DFT results

compound, space group, functional, result
Y₄Co₄SiGe₃, No. 107, GGA-PBEsol, N(E) within ~0.4 eV of EF 0.897 states/eV per atom; shear modulus (VRH average) 58.75 GPa; isotropic Young's modulus in the Voigt–Reuss–Hill (VRH) scheme 148.2 GPa; highest Γ-point phonon frequency of the simulation cell 354.1 cm-1; alloy formation enthalpy from the P4/nmm parent compounds YCoSi and YCoGe 0.839 meV atom⁻¹; Poisson's ratio νH in the Hill approximation 0.262
PtSi, P4/nmm, r²SCAN, N(E) within ~0.4 eV of EF 0.161 states/eV per atom
Al6BSb7, R3m, TPSS, N(E) within ~0.4 eV of EF 0.059 states/eV per atom
TaPt₅, No. 10, MS0, N(E) within ~0.4 eV of EF 0.714 states/eV per atom
Ba₂LaHfO₆, No. 12, OFR2, N(E) within ~0.4 eV of EF 0.892 states/eV per atom
In₂PAs, No. 12, HSE06, N(E) within ~0.4 eV of EF 0.405 states/eV per atom
Pt₃Ag, No. 12, r²SCAN, N(E) within ~0.4 eV of EF 1.037 states/eV per atom
BC8 Ge, -, TPSS, N(E) within ~0.4 eV of EF 0.228 states/eV per atom